Simulation summary

crystal & system & functional & remark & log10 of the prefactor of the reaction from the adsorbed state in s⁻¹ at 250 °C & log10 of the first-order rate constant for reaction of the adsorbed species, in s⁻¹, at 250 °C \\
\hline
amorphous SiO2 with 4.1 OH per nm² & reaction BuCCH → C6H10(HO)* (in which the surface's Si-O bond parts, with what it took from the surface in brackets; BuCCH = 1-hexyne), 1.45 nm² cell, gas at 10 Pa & transition-state theory on r²SCAN+rVV10 & this method missed its lab check on sticking probabilities; one patch of a glass that a learned potential made; the slab has a lower form; with estimated vibrations & 11.5 & -10.3 \\